Simulation summary

Formula  Symmetry  Case  Method  Result
L12 Ni3Ge  Pm-3m  Nb substituting for Ge, 1 in 8  GGA-PBEsol  substitution energy 0.2 eV
LaAuAs  -  (11-20) film, about 9 Å thick, orientation given in the ordered crystal's axes, with nickel in place of the outermost gold  GGA-PBEsol  mean distance to the nearest neighbour 2.557 Å; height between the outermost atoms 6.606 Å; distance from a replaced site to the nearest atom of the rest of the film 2.290 Å